* Si dangling bond (backed by three C) with added S near the interface of nitrided SiO2 on the polar faces of 4H-SiC, 0.7 Å into 4H-SiC from interface 1, Si face (0001) of 4H-SiC against nitrided SiO$_2$: HSE06 (remark: one site in one model; its depth differs with its charge) total spin magnetization in charge state -1 0.00 μB, nearest-neighbour distance of the S atom (S–Si), q = -1 2.000 angstrom, IAO atomic charge of S for the defect in charge state -1 -0.68 e